According to DFT-PBEsol, In₂Al₃As₅ (No. 119) has a cell length a of 4.129 Å, a lattice parameter c of 29.15 Å, a ρ of 4.577 g/cm3, an avg. NN distance rNN of 2.500 Å and a minimum interatomic distance of 2.470 Å.
According to DFT-r2SCAN, 1T-platinum diselenide (No. 164) has a density of states at the Fermi energy of 0.212 states/eV per atom and an avg. Fermi velocity vF of 3.951 10⁵ m/s.
At the PET-MAD-S 1.6 (machine-learned potential) level, a neutral Pd interstitial in Ir2PtPdSi4 (Pm) (32-atom cell, from the pure elements) shows an energy of formation of 2.41 eV.
According to DFT (LDA), Sc_Hf in D023 hafnium trialuminide (on 1 of 10 sublattice sites) has a substitution energy of -0.20 eV.
At the DFT-r2SCAN level, Zn_Li in rock-salt lithium chloride (No. 225) (on 1 of 27 sublattice sites) shows a M_tot per cell of 1 Bohr magnetons and a highest spin moment of any atom of 0.408 Bohr magnetons.
At the r²SCAN+D3(BJ) level, the (001) surface of CuS2 (Pa-3) (8.6 Å film) (remark: doubtful: it includes the strain energy of another functional's geometry) shows a surface energy per unit area of 0.48 J m⁻².
At the PET-OMat-S (machine-learned potential) level, Ti₄Co₃IrSb₄ (No. 215) shows a bulk modulus of 133 GPa.
At the DFT-PBE level, the (11-20) surface of Pb5S4Te (R-3m) (4.3 Å film) shows an avg. NN distance rNN of 2.761 Å, an extent of the slab's atomic coordinates along the surface normal of 2.489 Å and a minimum interatomic distance of 2.720 Å.